orthorhombic B4TaW2 (010) surface (space group No. 71), 8.0 Å thick layer by DFT-PBEsol -> WF 4.95 eV
Cd5STe4 (space group I-4m2), (100) surface, 6.8 Å film by DFT-HSE06 -> calculated minimum direct energy gap 1.937 eV
tetragonal Ga2MoTa2 (space group No. 127) by PET-OMAD-S (machine-learned potential) -> E_f -0.23 eV per atom
monoclinic AsGa6N3P2 (space group No. 6), neutral point defect V(P) (site 1 of 2), 24 atoms per supercell by DFT-r2SCAN -> density of states N(E) averaged over approximately EF ± 0.4 eV 0.120 states/eV per atom
Sc4RuCu2Ga (space group R-3m), Ge substituting for Ga, 1 in 4 by DFT-r2SCAN -> substitution energy -0.40 eV
orthorhombic CuPZr2 (space group No. 38), point defect Pd(Cu), sublattice concentration 1/7 by DFT-r2SCAN -> substitution energy -0.35 eV
tetragonal SiTaTe (space group No. 129), two-dimensional (2D) nanosheet, layer number N = 1 by rVV10 -> density of states N(E) averaged over approximately EF ± 0.2 eV 0.452 states/eV per atom
MgLa2RhO6 (space group P21/c), (010) surface, 8.4 Å film by DFT-HSE06 -> highest spin magnetic moment among all atomic sites 0.609 μ_B
triclinic Cs2MnSnTe4 (space group No. 2), point defect Bi(Mn), sublattice concentration 1/4 by PET-OMat-S (machine-learned potential) -> substitution energy 0.62 eV
hexagonal AuCuSi2Y2 (space group No. 187), point defect Ni(Cu), sublattice concentration 1/4 by DFT-r2SCAN -> lattice parameter a 4.181 angstrom, lattice parameter c 7.787 angstrom, average distance from the dopant site to its 3 nearest neighbors 2.382 angstrom, change in average atomic volume -0.657 %
PdPtNi4B2 (space group Amm2) by PET-OMat-S (machine-learned potential) -> Voigt–Reuss–Hill shear modulus 55.63 GPa, isotropic Young's modulus in the Voigt–Reuss–Hill (VRH) scheme 153.4 GPa, Γ-point frequency of the computational cell's topmost phonon branch 547.5 cm^-1, mixing enthalpy with respect to Cmcm PtNi2B and Cmcm PdNi2B -1.200 meV per atom, VRH Poisson's ratio 0.379, polycrystalline longitudinal elastic wave velocity vl 5.112 km/s
Cd2HgS3 (space group Cmc21), (100) surface, 18.6 Å film by DFT-HSE06 -> calculated band gap 1.94 eV